Simulation summary

## Ag2HgPbTe4 (space group I-42m)
r2SCAN results
ΔHf: -0.14 eV/atom

## Zr4Ta4SiGe3 (space group I4mm)
r2SCAN results
ΔHf: -0.72 eV/atom

## Nb2S5 (space group C2/c)
PBEsol results
ΔHf: -0.75 eV/atom

## ClHNa2O (space group P2_1/m)
PBEsol results
ΔHf: -1.56 eV/atom

## Sr2MnWO6 (space group I4/m)
HSE06 results
remark: not the ground state
ΔHf: -2.60 eV/atom

## MgZn4SeTe4 (space group Imm2)
PBEsol results
ΔHf: -0.51 eV/atom

## AlMgPt6 (space group P4/mmm)
MS2 results
ΔHf: -0.66 eV/atom

## AgCl6IrRb2 (space group P-3m1)
LDA results
remark: doubtful: it includes the strain energy of another functional's geometry
ΔHf: -1.24 eV/atom

## Ca4F4OS (space group C2/m)
MS1 results
remark: doubtful: it includes the strain energy of another functional's geometry
ΔHf: -3.35 eV/atom

## At4La4Se3Te (space group Cm)
rVV10 results
ΔHf: -1.68 eV/atom

## HfNiSi3Ti (space group Amm2)
LDA results
ΔHf: -0.58 eV/atom

## AuInPd4 (space group C2/m)
vdW-DF-cx results
remark: doubtful: it includes the strain energy of another functional's geometry
ΔHf: -0.32 eV/atom

## Cl4CuGa (space group I-4)
MS2 results
remark: doubtful: it includes the strain energy of another functional's geometry
ΔHf: -0.92 eV/atom

## PS3Zn (space group C2/m)
HSE06+D3(BJ) results
ΔHf: -0.63 eV/atom

## AlGa2P2Sb (space group Cm)
LAK results
remark: doubtful: it includes the strain energy of another functional's geometry
ΔHf: -0.46 eV/atom

## Cd3HgS2Se2 (space group R3m)
PBEsol results
ΔHf: -0.49 eV/atom

## CHf2Si (space group Pmn2_1)
MS1 results
ΔHf: -0.43 eV/atom

## MoSiTi (space group Ima2)
LDA results
ΔHf: -0.60 eV/atom

## Ga5P3As2 (space group Cm)
MACE-MPA-0 (machine-learned potential) results
ΔHf: -0.40 eV/atom

## Cd2InNaS2Se2 (space group Fmm2)
r2SCAN results
ΔHf: -0.91 eV/atom

## Ba2Ga3Sn (space group Pmm2)
PBEsol+D3(BJ) results
ΔHf: -0.59 eV/atom

## Hg2S3Se3Zn4 (space group P3m1)
vdW-DF3-opt2 results
ΔHf: -0.54 eV/atom

## Pb3Si2 (space group R-3m)
HSE06 results
ΔHf: 0.40 eV/atom

## Br2ClILi4 (space group I-4)
HSE06 results
ΔHf: -1.70 eV/atom

## GaNb2Ti (space group P4_2/mmc)
MACE-MPA-0 (machine-learned potential) results
ΔHf: -0.25 eV/atom

## Ba2Br6InK (space group R3)
LDA results
remark: doubtful: it includes the strain energy of another functional's geometry
ΔHf: -1.98 eV/atom

## Sc2InGa2N5 (space group I4mm)
LDA results
remark: doubtful: it includes the strain energy of another functional's geometry
ΔHf: -1.02 eV/atom

## Cd2Pd6Pt3Tl (space group C2/m)
rVV10 results
remark: doubtful: it includes the strain energy of another functional's geometry
ΔHf: -0.15 eV/atom

## CaMnSe2 (space group R-3m)
PBEsol results
remark: not the ground state
ΔHf: -1.11 eV/atom

## CGaHf2 (space group R-3m)
r2SCAN+SOC results
ΔHf: -0.85 eV/atom

## Ag3Hf2Pd (space group P4mm)
AM05 results
remark: doubtful: it includes the strain energy of another functional's geometry
ΔHf: -0.26 eV/atom

## InS3Y (space group R3c)
SevenNet-0 (machine-learned potential) results
ΔHf: -1.28 eV/atom